First-principles data

r2SCAN+U+rVV10 gives MnZrBr6 (space group P-31c) a quadrupole coupling size (Zr) of 0.804 MHz, a highest NQR line (Zr) of 0.241 MHz, a field gradient Vzz (Br) of -13.1 ×10²¹ V/m², a field gradient's asymmetry (Br) of 0.40, a quadrupole coupling size (Br) of 97.8 MHz and a highest NQR line (Br) of 50.2 MHz.

r2SCAN predicts that Fe5B6 (space group Cmmm) has an elastic constant (C44) of 168 GPa, an elastic constant (C55) of 183 GPa and an elastic constant (C66) of 170 GPa.

r2SCAN gives ordered Ta0.5Nb2.5Sn (space group P-4m2) a mean Bader charge (Ta) of 0.22 e, a mean Bader charge (Nb) of 0.34 e and a mean Bader charge (Sn) of -0.96 e.

r2SCAN predicts that V4Si2CN (space group P-3m1) has a states at the Fermi level of 0.66 per eV per atom.

r2SCAN shifted to the HSE06 gap gives Li2PbMgCl6 (space group R3) a refractive index at long wavelengths of 1.84, an electronic permittivity of 3.39, a refractive index at 589 nm of 1.88, a birefringence at long wavelengths of 0.019, a birefringence at 589 nm of 0.020 and a Abbe number of 29.

r2SCAN gives LaNi2Zn3 (space group P6/mmm) a nearest neighbours (Ni–Zn) of 2.52 Å and a nearest neighbours (La–Ni) of 3.04 Å.

r2SCAN gives Sr2MoO5 (space group P1) a mean Bader basin volume (Sr) of 17.6 Å³, a mean Bader basin volume (Mo) of 10.2 Å³ and a mean Bader basin volume (O) of 17.2 Å³.

r2SCAN predicts that Cr2ZrO8 (space group Pmn21) has a field gradient Vzz (Zr) of 1.10 ×10²¹ V/m², a field gradient's asymmetry (Zr) of 0.42, a quadrupole coupling size (Zr) of 4.69 MHz and a highest NQR line (Zr) of 1.36 MHz.

r2SCAN gives BaSr2MgSi2O8 (space group P-3m1) a bulk over shear modulus of 1.58, a longitudinal sound speed of 6.57 km/s, a transverse sound speed of 3.85 km/s, a mean sound speed of 4.27 km/s, a Debye temperature of 539 K and a minimum lattice thermal conductivity of 1.4 W/(m K).

r2SCAN predicts that K4CoIr3S8 (space group R-3m) has an energy above hull of 23 meV/atom, a cohesive energy of 4.17 eV/atom, a density of 5.55 g/cm³, a formation energy with spin-orbit coupling of -0.855 eV/atom and a cohesive energy with spin-orbit coupling of 4.02 eV/atom.

r2SCAN predicts that MnHC2O3 (space group P21/c) has a shear modulus of 18.7 GPa, a Young's modulus of 50.1 GPa, a Poisson ratio of 0.34, a density of 2.91 g/cm³, a hydrostatic bulk modulus of 47.8 GPa and a universal anisotropy index of 3.6.

r2SCAN gives bcc Pt an energy of formation of 0.10 eV/atom.